Computed values

At the HSE06 on r2SCAN geometries level, an O atom (bonded to 4 Zn; 2.58 Å from the defect) at interstitial H (charge +1; as a hydroxyl; nearest metals Zn at 2.3 Å, Zn at 2.4 Å, Zn at 2.5 Å, Zn at 2.6 Å and Zn at 2.7 Å) in amorphous In-Zn-O with In:Zn = 1:3 (remark: such values missed their lab check; a learned potential made the glass) shows a C_Q (e²qQ/h) of ¹⁷O of 2.72 MHz.
According to GGA-PBEsol, diffusion of the interstitial H along the Σ13 (510)[001] symmetric tilt grain boundary in diamond-cubic Si (in the +1 charge state) (remark: not checked against measurements; no finite-size charge correction) has a ΔEm ([001]) of 0.69 eV, a ΔEm ([1-50]) of 0.71 eV and a lowest activation energy for migration along the boundary minus that in the bulk of 0.38 eV.
At the rev-vdW-DF2 level, a 4-atom cobalt nucleus on the clean monoclinic HfO2(-111) surface (without surface reaction) (remark: the same calculation in r2SCAN+rVV10 missed its lab check) shows an energy of the heaped or upright form less the flat-lying form of -0.15 eV.
At the r2SCAN+rVV10 level, the reaction Si-O + H2O → Si-OH + H-O of one molecule with one Si-O bond in BPSG with an atomic ratio B:P:Si = 3:2:14 (modeled as Si28B6P4O75) (attack at Si 4-fold coordinated by O, leaving O linked to 1 P and 1 Si with a 137° bond angle, one 1.65 Å bond chosen for low product energy) (remark: not checked against measurements; the glass is a bond-switching model) shows a reactant complex energy with respect to the isolated molecule and the empty glass of -0.08 eV.